optB88-vdW gives Li2KInCl6 (R-3) a theoretical smallest direct gap of 3.693 eV.

hybrid DFT (HSE06) predicts that GeZr2S3Se3 (P3m1) (under biaxial strain of -1.5% in the (10-10) plane) has a theoretical smallest direct gap of 1.404 eV.